Simulation summary

compound & system & functional & remark & E(+5/-1) − E$_{V}$, with E$_{V}$ of amorphous InGaZnO$_{4}$ [eV] \\
\hline
N on O's site near the interface of amorphous SiO2 on amorphous InGaZnO4 (model 2) & 3.5 Å into the amorphous InGaZnO4 from interface 1 & HSE & one site in one model; the glass itself may hold the carrier; includes a wider rearrangement of the stack; an unsure charge correction; this method missed its lab check & 2.21 \\